ZnSbO3F (P-1)
functional: r²SCAN+rVV10
net magnetic moment μ: 0.00 μ_B/atom

Sn2NbVB4O6N4 (P312)
functional: r²SCAN
calculated density: 3.51 g/cm3
energy above the convex hull of competing phases: 30 meV atom⁻¹
cohesive energy Ec: 6.20 eV/atom

Co2RhPt (Cmcm)
functional: r²SCAN
calculated density: 13.34 g/cm3
energy above the convex hull of competing phases: -7 meV atom⁻¹
cohesive energy Ec: 5.22 eV/atom
DOS(EF): 0.53 per eV per atom

CsSe4S5 (P-1)
functional: PBEsol
cell volume per atom: 27.0 A^3/atom

Nb3IrAl2(10-10) surface (P6/mmm)
functional: r²SCAN
surface energy γ: 2.27 J/m^2

Zn2AlSiPSe4 (I-4)
functional: r²SCAN
rigidity modulus: 32 GPa
E: 81 GPa

Li2ZnF4(10-10) surface (R-3)
functional: r²SCAN
VBM depth below vacuum: 7.68 eV

LaLuO3 (R3c)
functional: r²SCAN
cell volume per atom: 15.0 A^3/atom

Al3VO6 (P-1)
functional: r²SCAN+U
calculated density: 4.23 g/cm3
energy above the convex hull of competing phases: 26 meV atom⁻¹

CaYNi4 (Immm), H interstitial (H_i)
functional: r²SCAN
binding energy of an extra hydrogen atom to the host lattice: 0.20 eV
partial atomic volume of a single added H atom: 1.5 Å3
ΔM_tot of the cell on adding one H atom: 0.00 μ_B

BaY2Sn2Se(001) surface (Pmmn)
functional: r²SCAN+rVV10
work function Φ: 1.65 eV

CoAlF6(211) surface (Fm-3m)
functional: r²SCAN
VBM depth below vacuum: 9.08 eV

Y2ThGeON4 (I4/mcm)
functional: r²SCAN
bulk modulus B0: 184 GPa

Sc5Te6Se2 (C2/m)
functional: PBEsol
computed band gap: 0.00 eV

NaLa7Ni8O16(O2)8 (P-1)
functional: r²SCAN+U
calculated density: 5.25 g/cm3
DOS(EF): 0.162 per eV per atom

LiCr4Rh(CO)20(C2HNF2)3(CN)F2 (P1)
functional: r²SCAN+rVV10
rigidity modulus: 7 GPa
E: 19 GPa

cubic YHO (F-43m)
functional: r²SCAN
bulk modulus B0: 133 GPa

Mg4As2O (Pnma), (010) surface
functional: r²SCAN+rVV10
surface energy γ: 1.06 J/m^2

NiRu(013) surface (Pmmn)
functional: r²SCAN
surface energy γ: 2.63 J/m^2

Mn8Ir9Au5Al4(010) surface (Cmmm)
functional: r²SCAN
remark: on (010), next to Au
kinetic barrier to dissociative adsorption of H2O gas with the r2SCAN meta-GGA: 1.75 eV
energy of dissociatively adsorbed H2O with adjacent fragments, using the r²SCAN functional: 1.10 eV

Co11Ni2In (P4/nmm)
functional: r²SCAN
remark: the magnetic order is undecided
net magnetic moment μ: 1.52 μ_B/atom

NiMo2O7 (P-1)
functional: HSE06
net magnetic moment μ: 0.00 μ_B/atom

LiBa3Cu2Se3F3 (Pmmn)
functional: HSE06
cell volume per atom: 20.9 A^3/atom

BaEr3Ir7Si7 (P4/nmm)
functional: r²SCAN
cell volume per atom: 18.1 A^3/atom